| Formula | Space group | Functional | Lightness (L*) | CIELAB a* (+ red, − green) | b* value | CIELAB chroma C* |
|---|---|---|---|---|---|---|
| AgFe₄Zr₅ | No. 123 | DFT-r2SCAN | 78 | 0.00 | 1 | 1 |
| Sc₈C₃ON₃ | No. 166 | DFT-r2SCAN | 64 | -7 | 3 | 8 |
| SnIn₄Te₅ | No. 139 | r2SCAN+rVV10 | 77 | -7 | -7 | 10 |
| IrVHf | No. 74 | DFT-r2SCAN | 80 | 1 | 2 | 2 |
| In₃Pd₁₂Hf | No. 123 | DFT-r2SCAN | 85 | -3 | 7 | 8 |
| ZnIr₂Rh₆ | No. 12 | DFT-r2SCAN | 90 | 0.00 | 3 | 3 |
| PdIrZrSc | No. 216 | DFT-r2SCAN | 72 | 9 | 16 | 18 |
| Al₂Cu₂La₃ | No. 71 | DFT-r2SCAN | 81 | -1 | 4 | 4 |
| AuAg₂La₆ | No. 164 | DFT-r2SCAN | 85 | -2 | 7 | 8 |
| GaAuV₄N₂ | No. 187 | DFT-r2SCAN | 81 | -3 | 7 | 7 |
| Pt₅Ba₂Si₄ | No. 12 | DFT-r2SCAN | 71 | 2 | 4 | 4 |
| NbTi₃B₄ | No. 38 | DFT-r2SCAN | 74 | 3 | 2 | 4 |
| Ru₂ZrSc₂ | No. 65 | DFT-r2SCAN | 75 | 5 | 4 | 7 |
| Cu₂IrHf₃ | No. 164 | DFT-r2SCAN | 78 | 1 | 13 | 13 |
| Ba3ScTi2O9 | P-3m1 | DFT-r2SCAN | 44 | 0.00 | -4 | 4 |
| Zn₈Ca | No. 139 | DFT-r2SCAN | 92 | 2 | 2 | 3 |
| Zn₂Au₈Mg | No. 12 | DFT-r2SCAN | 87 | 2 | 10 | 10 |
| Pd₆S | No. 163 | DFT-r2SCAN | 79 | 2 | 5 | 5 |
| Zn₃Tm | No. 62 | DFT-r2SCAN | 79 | 2 | 0.00 | 2 |
| AuPtHf | No. 129 | DFT-r2SCAN | 71 | -1 | -6 | 6 |
| Pt₂Sc₃ | No. 148 | DFT-r2SCAN | 77 | 2 | 12 | 12 |
| Ca2Pt4AuSi3 | P-4m2 | DFT-r2SCAN | 80 | 3 | 12 | 13 |
| AgIrMg₃ | No. 63 | DFT-r2SCAN | 80 | 4 | 7 | 8 |
| HfGeTe | P4/nmm | r2SCAN+rVV10 | 67 | -1 | -7 | 7 |